phonons alone in PBEsol, with the spins held in order, at 300 K gives cubic Fe3Si [Fm-3m] a phonon-limited mean free path of electrons at 300 K of 4.9 nm.
phonons alone in PBEsol, with the spins held in order, at 300 K gives triclinic Co5Fe5Mo2Y [P-1] a phonon-limited mean free path of electrons at 300 K of 2.9 nm and a phonon-limited resistivity at 300 K of 67.85 μΩ cm.
phonons alone in PBEsol, with the spins held in order, at 300 K predicts that cubic GdTl3 [Pm-3m] has a phonon-limited mean free path of electrons at 300 K of 7.8 nm and a phonon-limited resistivity at 300 K of 19.18 μΩ cm.
phonons alone in PBEsol, with the spins held in order, at 300 K gives orthorhombic Fe5Ir3 [Cmmm] a phonon-limited mean free path of electrons at 300 K of 5.1 nm and a phonon-limited resistivity at 300 K of 25.12 μΩ cm.
phonons alone in PBEsol, with the spins held in order, at 300 K predicts that rhombohedral Al3Fe8 [R-3m] has a phonon-limited mean free path of electrons at 300 K of 9.6 nm and a phonon-limited resistivity at 300 K of 19.24 μΩ cm.
phonons alone in PBEsol, with the spins held in order, at 300 K gives tetragonal As2Ca2MnO2Zn2 [I4/mmm] a phonon-limited mean free path of electrons at 300 K of 2.6 nm and a phonon-limited resistivity at 300 K of 158.03 μΩ cm.
phonons alone in PBEsol, with the spins held in order, at 300 K gives orthorhombic Co5GeMn6 [Cmmm] a phonon-limited mean free path of electrons at 300 K of 11.7 nm and a phonon-limited resistivity at 300 K of 22.71 μΩ cm.
phonons alone in PBEsol, with the spins held in order, at 300 K gives monoclinic Fe3Ir8 [C2/m] a phonon-limited mean free path of electrons at 300 K of 3.6 nm and a phonon-limited resistivity at 300 K of 36.02 μΩ cm.